Calculations on TaNb3S5Te3 in P3m1 with HSE06+D3(BJ) yield a calculated band gap of 0.00 eV.
Calculations on C6H4N2O4 in P21/c with HISS yield a calculated band gap of 3.90 eV.
With HSE06, we obtain for CsCl-type IrGa in Pm-3m a calculated band gap of 0.00 eV.
Calculations on Ba2TaNbO7 in Amm2 with r²SCAN yield a calculated band gap of 3.08 eV.
Calculations on AsSbSeTe2 in C2 with r²SCAN yield a calculated band gap of 0.00 eV.
Measurements on unstrained ZnS (4H, P63mc) find a band gap of 3.85 eV. Calculations on 4H-ZnS in P63mc (uniaxially strained by -3% along [1-100]) with r²SCAN yield a calculated band gap of 2.68 eV.
With r2SCAN+rVV10, we obtain for SrSi4O9 in C2 a calculated band gap of 5.37 eV.
With HSEsol, we obtain for Fe13Ge3 in Pm-3m (uniaxially strained by -0.75% along [110]) a calculated band gap of 0.00 eV.
Calculations on FeMnNi3 in Cmcm (at 10 GPa) with LDA yield a calculated band gap of 0.00 eV.
With OFR2, we obtain for CrTe2 in Pnnm (remark: not the ground state) a calculated band gap of 0.00 eV.
Calculations on Mo5Al2C2N in R-3m (on the lattice of Ti5Al2C2N) with r2SCAN+rVV10 yield a calculated band gap of 0.00 eV.
Calculations on ZnInSnN3 in Cc with PBE0 yield a calculated band gap of 1.76 eV.
With HSE06, we obtain for Sr2OSe in P4/nmm a calculated band gap of 3.47 eV.
Calculations on Pb5S2Se2Te in C2/m with r2SCAN+SOC yield a calculated band gap of 0.16 eV.
With r²SCAN, we obtain for HfPd7 in Fm-3m (3 GPa) a calculated band gap of 0.00 eV.
In experiments on Cu2ZnGeSe4 (tetragonal), the band gap is 1.63 eV. Calculations on Cu2ZnGeSe4 in Pmn21 with mBJ yield a calculated band gap of 0.66 eV.